DFT results

At the r2SCAN level, CaW2B6 (Immm) shows a stiffness matrix element C$_{11}$ of 421 GPa, a stiffness matrix element C$_{12}$ of 149 GPa, a stiffness matrix element C$_{13}$ of 97.8 GPa, a stiffness matrix element C$_{22}$ of 408 GPa, a stiffness matrix element C$_{23}$ of 164 GPa and a stiffness matrix element C$_{33}$ of 488 GPa.
According to r2SCAN, Sr$_2$MgPd$_4$Ge$_3$ (P$\bar{4}$m2) has a stiffness matrix element C$_{11}$ of 120 GPa, a stiffness matrix element C$_{12}$ of 58.2 GPa, a stiffness matrix element C$_{13}$ of 78.0 GPa, a stiffness matrix element C$_{33}$ of 112 GPa, a stiffness matrix element C$_{44}$ of 37.3 GPa and a stiffness matrix element C$_{66}$ of 20.7 GPa.
At the r2SCAN level, Zr6PtAl2 (P-62m) shows a stiffness matrix element C$_{11}$ of 193 GPa, a stiffness matrix element C$_{12}$ of 83.9 GPa, a stiffness matrix element C$_{13}$ of 73.1 GPa, a stiffness matrix element C$_{33}$ of 180 GPa and a stiffness matrix element C$_{44}$ of 58.6 GPa.
According to r2SCAN, ZrCoSn (P$\bar{6}$2m) has a stiffness matrix element C$_{11}$ of 243 GPa, a stiffness matrix element C$_{12}$ of 78.6 GPa, a stiffness matrix element C$_{13}$ of 111 GPa, a stiffness matrix element C$_{33}$ of 183 GPa and a stiffness matrix element C$_{44}$ of 103 GPa.
According to r2SCAN, HfZr$_3$Al$_8$ (P3m1) has a stiffness matrix element C$_{11}$ of 264 GPa, a stiffness matrix element C$_{12}$ of 50.9 GPa, a stiffness matrix element C$_{13}$ of 59.6 GPa, a stiffness matrix element C$_{33}$ of 243 GPa, a stiffness matrix element C$_{44}$ of 96.9 GPa and a stiffness matrix element C$_{14}$ of -1.2 GPa.
According to r2SCAN+U, V3O5F (P21) has a stiffness matrix element C$_{46}$ of -10.2 GPa.
According to r2SCAN+rVV10, C$_{14}$H$_{12}$CuN$_8$S$_2$ (C2/c) has a stiffness matrix element C$_{11}$ of 19.1 GPa, a stiffness matrix element C$_{12}$ of 14.4 GPa, a stiffness matrix element C$_{13}$ of 12.3 GPa, a stiffness matrix element C$_{22}$ of 36.3 GPa, a stiffness matrix element C$_{23}$ of 14.1 GPa and a stiffness matrix element C$_{33}$ of 22.8 GPa.
According to r2SCAN+rVV10, BaGeS$_3$ (P2$_1$/c) has a stiffness matrix element C$_{46}$ of -1.2 GPa.